Calculated properties

Crystal; Case; Method; Remark; net areal density of Pt atoms added per cycle at 100 °C [atoms/nm²]; net areal density of Pt atoms added per cycle at 200 °C [atoms/nm²]; net areal density of Pt atoms added per cycle at 300 °C [atoms/nm²]; net areal density of Pt atoms added per cycle at 400 °C [atoms/nm²]
MeCpPtMe3/(CH₃)₂NNH₂ thermal ALD of Pt on Pt(111); doses: 10 Pa for 2 s then 100 Pa for 10 s, with 5 s purges; a mean-field microkinetic model on r2SCAN+rVV10//rev-vdW-DF2 (worse than guessing on published processes); "this model missed its lab check; the model has no sink for the precursor's carbon, so any that stays limits growth; no growth of Pt, with solid C favoured; that may be false, as this functional puts deposition too far uphill"; 0.00; 0.00; 0.00; 0.00